CaTeO4 (P2/c, No. 13), Sb(Ca) center, 1 out of 8; r²SCAN+D3(BJ)-ATM; substitution energy 6.5 eV
zinc-blende AlP (F-43m, No. 216), W(Al) center, 1 out of 27; LDA (remark: doubtful: it includes the strain energy of another functional's geometry); substitution energy 4.0 eV
chalcopyrite CuGaS2 (I-42d), Al substituting for Cu, 1 in 10; r2SCAN (remark: doubtful); substitution energy 2.3 eV
Sc3ZrSn2N2 (P3m1, No. 156), Mo(Zr) center, 1 out of 4; HSE06; substitution energy 2.5 eV
ordered GaSe0.375S0.625 (P1, No. 1), Cl(Se) center (site 1 of 3), 1 out of 6; MS0 (remark: doubtful: it includes the strain energy of another functional's geometry); substitution energy 0.9 eV
stannite-type Cu2HgSnS4, Ge(Sn) center, 1 out of 4; HSE06 (remark: doubtful: it includes the strain energy of another functional's geometry); substitution energy 0.1 eV
D03 Fe3Ga (Fm-3m), Au substituting for Fe (next to 4 Fe and 4 Ga), 1 in 24; r2SCAN; substitution energy 0.1 eV
FeSeO3F (P21/c, No. 14), N(O) center (site 1 of 3), 1 out of 24; r2SCAN (remark: not the ground state); substitution energy 4.2 eV
alpha-PbO2-type MgF2, Bi(Mg) center, 1 out of 8; HSE06; substitution energy 7.5 eV
Pt3Au (Pm-3m), Cu substituting for Au, 1 in 8; PBEsol; substitution energy -0.6 eV
TiCoNi2Al4 (P4/mmm, No. 123), Nb(Ti) center, 1 out of 4; PET-MAD-S 1.6 (machine-learned potential); substitution energy 0.5 eV
Ti (C2/m, No. 12), Sc(Ti) center (site 1 of 2), 1 out of 36; HSE06; substitution energy 0.4 eV
IrRhNi2Al4 (P4/mmm, No. 123), Cu(Ni) center, 1 out of 8; BLYP (remark: doubtful: it includes the strain energy of another functional's geometry); substitution energy 0.8 eV
Cs2AgAuCl6 (I4/mmm, No. 139), I(Cl) center (next to 1 Ag), 1 out of 24; PBEsol; substitution energy 0.6 eV
ordered In0.375Ga0.625As (Fmm2, No. 42), Sn(As) center (next to 4 Ga), 1 out of 16; r2SCAN; substitution energy 1.6 eV
BaLaAu2Zn2 (P-3m1, No. 164), Ga(Zn) center, 1 out of 8; PBEsol; substitution energy -0.3 eV